First-principles data

With r2SCAN+rVV10, we obtain for BaSr3O4 (Pm-3m, cubic) an electron effective mass for density of states calculations of 1.19 m_e, a valence-band DOS effective mass of 5.70 m_e, a closest approach in energy of the next band to the lowest conduction band in the vicinity of the CBM of 0.00 eV, a lightest principal electron mass of 0.52 m_e, a largest principal value of the conduction-band effective mass tensor of 0.52 m_e and a splitting between the spin-up and spin-down conduction band minima of 0.00 eV.
Calculations on Ag2BeSnSe4 (I-42m) with HSE yield an average volume per atom of 25 Å3/atom.
With r2SCAN+D4, we obtain for the (0001) surface of As2Te2S (R-3m) a surface energy γ of 0.1 J m⁻².
With Meep, on r2SCAN, we obtain for PrMgTl (P-62m, hexagonal) an extinction ratio of the wire grid at 248 nm of 22.6 dB and a pass-axis transmittance of the wire grid at 248 nm of 48 %.
With r²SCAN, we obtain for the (012) surface of SrLaFeRuO6 (Pc) (remark: may be polar) a surface energy γ of 1.4 J m⁻².
With HSE, we obtain for CaZn3Se4 (I-42m) a net magnetization of 0.0 μ_B/atom.
With r²SCAN, we obtain for Cd2Si2As3P (C2, monoclinic) an average volume per atom of 23 Å3/atom.
With phonons alone in r2SCAN, at 300 K, we obtain for Mg3Ag2 (I4/mmm, tetragonal) an electronic mean free path ℓ at T = 300 K from r²SCAN, with any spin–orbit coupling correction included of 25.6 nm and a resistivity due to phonon scattering at 300 K, calculated with the r2SCAN functional and any correction for spin-orbit interaction of 4.36 μΩ-cm.
Calculations on Sc5AsS4 (Immm, orthorhombic) with phonons alone in r2SCAN, at 300 K yield an electronic mean free path ℓ at T = 300 K from r²SCAN, with any spin–orbit coupling correction included of 3.7 nm and a phonon-limited electrical resistivity at 300 K of 33.06 μΩ-cm.
Calculations on RhSbSe (P2_13, cubic) with a photodiode's simulation (drift-diffusion, with HSE06's gap and AMSET on r2SCAN's bands) yield a photodiode cut-off frequency of 7.63 GHz, a η × f_3dB of 7.63 GHz, a photodiode saturation current density of 985.9 A/cm² and a photodiode quantum efficiency (QE) at 780 nm of 100 %.
Calculations on BeGeP2 (I-42d) with r2SCAN with independent particles and HSE06's gap, at long wavelengths yield a long-wavelength birefringence in the independent-particle approximation of 0.034 and a zero-frequency IPA refractive index n(0) of 3.04.
Calculations on MgMo2O5 (Cmcm) with r2SCAN+U (remark: without LO-TO splitting) yield an ω_max(Γ) of 750 1/cm.
Calculations on Cs2NaScI6 (Fm-3m) with the Bethe-Salpeter equation (on r2SCAN's bands, from G0W0's gap) yield a calculated first bright exciton energy (based on the G0W0 gap) of 3.91 eV.
With r²SCAN, we obtain for Cd2Mn3O8 (C2/m, monoclinic) a maximum local magnetic moment of 2.54 μ_B, a net magnetization of 0.00 T and a lowest energy among non-FM spin configurations, referenced to FM of -2 meV per magnetic atom.
Calculations on SnSiTe3 (P-31m) with r2SCAN+rVV10 yield a r2SCAN BTE mean free path Λ50 at 50% thermal conductivity accumulation at 300 K of 34.1 nm and a proportion of heat-carrying phonon scattering due to four-phonon interactions in an r2SCAN BTE calculation at 300 K of 6.3 %.
Calculations on Sr2Si5N8 (Cc) with r2SCAN+rVV10 yield an average volume per atom of 12 Å3/atom.